Computed values

[optB88-vdW//rev-vdW-DF2] reaction Al(C2H5)2(Cp)* → Al(C2H5)2* + (Cp)* on Al-terminated Al3Ta(110) (remark: the same calculation in rev-vdW-DF2 missed its lab check): activation barrier from the adsorbed reactant = 0.17 eV, energy of the transition state relative to the gas-phase reactant = -0.82 eV
[rev-vdW-DF2] surface reaction CH₂C(C)O_ads → CHC(C)O_ads + H_ads on single-crystal Mo(111) (remark: this method missed its lab check): activation barrier from the adsorbed reactant = 0.91 eV